Simulation summary

Q: What does PBEsol give for Mn1 O4 Ti1 (P2$_{1}$/c) (remark: doubtful)?
A: The reciprocal of the direction-averaged inverse hole effective mass is 1.824 m₀.

Q: What does PBEsol give for Co1 Mn2 Sn3 (Cmmm)?
A: The DOS near E$_{F}$ (about ±0.2 eV) is 0.718 states/eV per atom, the DOS spin polarization near E$_{F}$ is -52.36 %, the highest spin moment of any atom is 2.200 μB, the MCA energy (positive for easy-axis anisotropy) is 0.070 meV atom⁻¹, the magneto-crystalline anisotropy energy (MAE) per volume (positive values favour an easy axis) is 0.638 MJ/m³ and the atomic orbital magnetic moment (most magnetic element) is 0.044 μB.